| Crystal | Symmetry | Functional | Calculated band gap [eV] |
|---|---|---|---|
| CuRhSiS4 | Imma | hybrid DFT (HSE06) | 1.80 |
| WMoFeB2 | Imm2 | DFT (r2SCAN) | 0.00 |